Computed values

hydroxylated (101) face of α-cristobalite SiO2 with 4.9 OH nm⁻² present as single silanols, band of the bend of CH bonded to two C and Ru (mixed with the skeletal bend at CH bonded to two C and Ru; the 6th highest in wavenumber of 6 such; 5 modes per cell) at the reacting site before the step O-Ru(C5H5)(CO)2* + H2O → O-Ru(OH)(CO)2* + CpH (earlier: RuCpEt(CO)2 binds at O-H and loses Et as C2H6), computational cell 1.6 nm² in area; r²SCAN+rVV10; relative weight of the specified vibration in the band 76 %
clean, 2×1-reconstructed (001) face of silicon, band of the rock of GeH2 bonded to two Ge (mixed with the wag of H bonded to Ge and Si; one mode per cell) at the reacting site after the step Ge2H6(g) → Ge2H5* + H* (at the two atoms of one dimer (bare Ge and bare Ge)), computational cell 2.4 nm² in area; r²SCAN+rVV10 (remark: the product may have lower forms); relative weight of the specified vibration in the band 64 %